Within HSE06 at r²SCAN's lattice, Si on Ge's site next to Si on Ge's site in α-quartz GeO2 (P3121) (charge 0, C1 symmetry, local vibrational mode: the 2nd highest of 16) (remark: its lab check passed, but had no case like this) is found to have a harmonic frequency of 1066 cm-1.
A Bi dopant on a Zn site in wurtzite ZnO (P63mc) (net spin 0 μB at charge +3 and 1 μB at charge +2) was studied in DD-r²SCAN, where its (3+/2+) defect level above the top of the valence band equals 0.50 eV and its (3+/2+) defect level below the bottom of the conduction band equals 2.85 eV.
Within HSE06 on r²SCAN+rVV10 geometries, Tm:Hf0.5Zr0.5O2 in the antipolar Pbca phase, 18.8 cation% Tm, with compensating V_O on 4.69% of O sites (stress-free, one quasi-random Hf13Zr13Tm6O61 cell) (remark: not checked against measurements; the polar phase is strongly distorted; a more distorted form of the stress-free antipolar phase is lower) is found to have a total energy difference with respect to the polar Pca2_1 polymorph of 2.3 meV per formula unit.
Within r²SCAN+rVV10, a free-standing (001) slab of monoclinic (P21/c) Hf0.5Zr0.5O2 with 6 cation layers (Hf and Zr in alternate planes, with 4 H2O taken up on each face per 27 Å² cell) (remark: not checked against measurements) is found to have a σ_surf along the 5.11 Å cell vector (tension-positive convention) of -0.49 N/m, a surface stress in the in-plane direction orthogonal to the 5.11 Å edge of the surface cell (positive values tensile) of 0.32 N/m and a magnitude of the shear component of the surface stress along the 5.11 Å axis of 0.15 N/m.
Within r²SCAN ΔSCF on r²SCAN+rVV10 geometries, an O atom (bonded to O, and to 2 Ga of the surface) of intact adsorbed O2 on bare GaAs(110) surface (coverage 0.74 per nm²) (remark: not checked against measurements; a bond of the surface opens) is found to have an initial-state contribution to the oxygen 1s chemical shift from oxygen with 2 bonded hydrogen neighbours in H2O vapour of 2.05 eV.
an AA-stacked parallel bilayer of GaSe (AbbA AbbA) (at -4% biaxial strain, sites lettered from the bottom, anions in capitals) was studied in r²SCAN+rVV10 (remark: not checked against measurements), where its relative energy with respect to AbbA BccB stacking equals 56.00 meV per unit cell and its d_int (distance between the layers' facing atomic planes) equals 3.934 Å.
Within r2SCAN, polar Pca2₁ HfO2 containing Ca on 6.25% of cation sites together with compensating O-site vacancies on 3.12% of O sites ((001) film at -2% biaxial strain, one quasi-random Hf30Ca2O62 cell, uniform polarization reversal through the tetragonal structure) (remark: the same calculation in r2SCAN+rVV10 missed its lab check; real films switch at far lower fields) is found to have an intrinsic coercive field from max. dE/dP along the path, forward switching of 12.3 MV/cm and an intrinsic coercive field for backward switching, from the steepest slope of the energy path of 5.1 MV/cm.
an unsupported orthorhombic SnO2(110) film (α-PbO2 type, Pbcn, 2 cation layers) (indexed on a 4.7 × 5.7 × 5.2 Å cell, bare) was studied in one-shot HSE06 on r²SCAN+rVV10 orbitals and geometries (remark: not checked against measurements), where its surface energy (mean of both faces) equals 1.31 J/m^2, its excess energy over the rutile-type (P42/mnm) bulk crystal equals 855.9 meV per cation and its total energy of the uncleaved crystal relative to that of bulk rutile (space group P42/mnm) equals 59.5 meV per cation.
Within DD-RSH-CAM, the As interstitial in ordered Ga0.25Al0.75P (P-43m) (an ordered alloy) (remark: a lower state may be missing; this method missed its lab check) is found to have a (1+/1−) defect level above the top of the valence band of 1.62 eV and a (1+/1−) defect level below the bottom of the conduction band of 0.84 eV.
Within HISS, interstitial carbon near the interfaces of SiO2 on the polar basal faces of 4H-SiC (4.5 Å into the amorphous SiO2 from interface 2, the C face, (000-1), of 4H-SiC against SiO2, bonded to 1 O + 1 Si at charge +2, bonded to 1 O + 2 Si at charge -2) (remark: one site in one model; includes a wider rearrangement of the stack; not converged with the cell's size; the same calculation in HSE06 missed its lab check) is found to have an E(+2/+1) − EV in terms of the 4H-SiC valence band edge of 0.03 eV.
Within HSE06, a W dopant on a Hf site complexed with an Y dopant on a Hf site in monoclinic HfO2 (charge -1, spin 1, about C1 symmetry, nucleus: O with 2 Hf at 2.04 to 2.10 Å and 1 W at 2.07 Å, 2.07 Å from the atom with the most spin) is found to have an isotropic ¹⁷O hyperfine constant A_iso of 2.43 MHz, an electron–nuclear dipolar coupling constant T for ¹⁷O (A∥ = A_iso + 2T) of -2.81 MHz, a CQ(¹⁷O) of -2.96 MHz, an asymmetry parameter η of 0.42, an atomic spin population (Voronoi partitioning) of 0.081 electrons and a Ns↑ − Ns↓ in the atom's PAW sphere of -0.001 electrons.
Within LAK on r²SCAN geometries, Zn2SnO4 (P4122) with W on 12.5% of the Sn sites (1.5×10²¹ cm⁻³) (periodic array of neutral dopants, at the undoped r2SCAN lattice, no spin-orbit coupling) (remark: not checked against measurements; dopant states pin the Fermi level, so the carrier count is an estimate) is found to have a change in VBM energy due to doping, with the host atom cores as reference of -0.017 eV, a band-unfolding weight of the VBM state of 98 %, a projection of the VBM state onto W of 0.2 %, a minority-spin VBM minus majority-spin VBM of 0.014 eV, a shift of the conduction band minimum on doping, referenced to the host atomic cores of 0.104 eV and a CBM spectral weight of 74 %.